First-principles data

crystal & space group & theory & intrinsic resistivity at 300 K [micro-ohm cm] \\
\hline
LaIrGe3 & I4mm & PBEsol + SOC & 27 \\